Simulation summary

Task: estimate the PBEsol on HSE06 geometries result for a carbon interstitial defect in diamond cubic Si (charge -1, spin 1/2, about Cs symmetry, nucleus: Si with 4 Si at 2.33 to 2.36 Å, 5.49 Å from the atom with the most spin, mean of 2 alike) (remark: the isotropic part lacks core polarization).
Answer: A$_{iso}$(²⁹Si) -23.4 MHz and ²⁹Si anisotropic hyperfine parameter b (with A∥ = a + 2b) -0.56 MHz